We ran r²SCAN+rVV10 with HSE06 band edges on cubic ScN(100) covered by t-ZrO₂(001) and found that its valence offset (film less substrate) is -3.11 eV and its conduction offset (film less substrate) is 1.66 eV.
We ran r²SCAN+rVV10 with HSE06 band edges on hexagonal La(0001) deposited on cubic BP(110), fit 3 (remark: this method failed a lab check: a barrier's change between two metals on one substrate) and found that its electron barrier is 1.28 eV and its hole barrier is 0.666 eV.
When tetragonal MgF₂(110) covered by zinc-blende BN(110), fit 2 is calculated with r²SCAN+rVV10 with HSE06 band edges, the valence offset (film less substrate) is 3.73 eV and the conduction offset (film less substrate) is -0.109 eV.
We ran r²SCAN+rVV10 on cubic CdS(111)A covered by α-GaGeTe(0001) and found that its work of separation is 0.366 J/m², its shortest distance across is 3.20 Å and its interface dipole is -0.566 eV.
We ran r²SCAN+rVV10 on Fd-3m LiZn(111) on Cm AlGa3N4(010) [wurtzite (11-20)] and found that its shortest distance across is 1.82 Å and its interface dipole is -1.61 eV.
We ran r²SCAN+rVV10 on cubic Si(110) covered by orthorhombic perovskite KNbO₃(010), fit 2 and found that its work of separation is 1.57 J/m², its shortest distance across is 1.68 Å and its interface dipole is -0.616 eV.
We ran r²SCAN+rVV10 with HSE06 band edges on P4/nmm TaMoN(001) on Fm-3m BaTe(100) (remark: this method failed a lab check: a barrier's change between two metals on one substrate) and found that its electron barrier is 0.206 eV and its hole barrier is 1.84 eV.
When Al₃In deposited on ZrO₂ is calculated with r²SCAN with HSE06 band edges (remark: a learned potential made the glass; doubtful), the hole barrier is 4.30 eV.
We ran r²SCAN+rVV10 with HSE06 band edges on monoclinic BiVO₄(010) covered by trigonal Cs₂PtC₂(11-20) and found that its valence offset (film less substrate) is 2.42 eV and its conduction offset (film less substrate) is 0.799 eV.
When tetragonal AgInSe₂(101) covered by tetragonal NbO₂(100) is calculated with r²SCAN+rVV10 with HSE06 band edges, the valence offset (film less substrate) is -0.131 eV and the conduction offset (film less substrate) is 0.503 eV.
We ran r²SCAN+rVV10 with HSE06 band edges on orthorhombic Y₃Ge₄(001) deposited on orthorhombic ZnGeN₂(010) (remark: this method failed a lab check: a barrier's change between two metals on one substrate) and found that its electron barrier is 1.26 eV and its hole barrier is 2.01 eV.
When the junction between GaAs₁₋ₓSbₓ (x = 0.4375) and In₀.₁₂₅Al₀.₈₁₂₅Ga₀.₀₆₂₅As, strained to GaAs (001) is calculated with HSE06+SOC, the electron barrier from the first layer into the second is 0.00350 eV, the hole barrier from the first layer into the second is 1.01 eV, the calculated first layer's gap is 0.866 eV and the calculated second layer's gap is 1.88 eV.
We ran HSE06+SOC on the junction between AlAs₁₋ₓPₓ (x = 0.625) and GaAs₁₋ₓPₓ (x = 0.625), strained to GaAs (001) and found that its electron barrier from the first layer into the second is 0.396 eV, its hole barrier from the first layer into the second is -0.610 eV, its calculated first layer's gap is 1.90 eV and its calculated second layer's gap is 1.68 eV.
We ran r²SCAN+rVV10 on monoclinic As₂Te₃(001) covered by tetragonal Zr₃GeO₈(101) and found that its work of separation is 0.512 J/m², its shortest distance across is 1.93 Å and its interface dipole is -0.662 eV.
We ran r²SCAN+rVV10 on Sb(0001) on top of Al-terminated γ-LiAlO2-type LiAlO₂(101) (remark: this method failed a lab check: a work of adhesion's change between two substrates) and found that its work of separation is 0.360 J/m², its work of adhesion (at most twice the metal's surface energy) is 0.357 J/m² and its contact angle is 79.2 degrees.
We ran HSE06+SOC on the junction between InₓGa₁₋ₓAs (x = 0.375) and GaAs₁₋ₓPₓ (x = 0.3125), strained to GaAs (110) and found that its electron barrier from the first layer into the second is 0.337 eV, its hole barrier from the first layer into the second is 0.297 eV, its calculated first layer's gap is 0.871 eV and its calculated second layer's gap is 1.50 eV.